Task: estimate the MACE-MPA-0 (machine-learned potential) result for monoclinic MoInO4 (C2/c, no. 15).
Answer: polycrystalline shear modulus in the Voigt-Reuss-Hill approximation 44.84 GPa, isotropic Young's modulus in the Voigt–Reuss–Hill (VRH) scheme 120.2 GPa, Hill-averaged Poisson ratio 0.340, polycrystalline longitudinal elastic wave velocity v_l 5.438 km/s, speed of sound (shear waves, polycrystal) 2.679 km/s and θ_D from the mean sound velocity 389.3 K

Q: What does HSE06 give for monoclinic Cs2CaZn2Se4 (C2/m, no. 12)?
A: The polycrystalline shear modulus in the Voigt-Reuss-Hill approximation is 15.66 GPa, the isotropic Young's modulus in the Voigt–Reuss–Hill (VRH) scheme is 39.00 GPa, the Hill-averaged Poisson ratio is 0.245, the polycrystalline longitudinal elastic wave velocity v_l is 3.181 km/s, the speed of sound (shear waves, polycrystal) is 1.848 km/s and the θ_D from the mean sound velocity is 195.9 K.

Task: estimate the MACE-MPA-0 (machine-learned potential) result for hexagonal Ru7Ni3 (P-6m2, no. 187).
Answer: polycrystalline shear modulus in the Voigt-Reuss-Hill approximation 153.6 GPa, isotropic Young's modulus in the Voigt–Reuss–Hill (VRH) scheme 387.9 GPa, elastic modulus C11 534.3 GPa, elastic modulus C12 178.2 GPa, elastic modulus C13 150.2 GPa and elastic modulus C33 442.4 GPa

Task: estimate the MACE-MPA-0 (machine-learned potential) result for V5Mo4 (I4/mmm).
Answer: polycrystalline shear modulus in the Voigt-Reuss-Hill approximation 66.10 GPa, isotropic Young's modulus in the Voigt–Reuss–Hill (VRH) scheme 182.0 GPa, elastic modulus C11 412.1 GPa, elastic modulus C12 164.9 GPa, elastic modulus C13 160.4 GPa and elastic modulus C33 414.2 GPa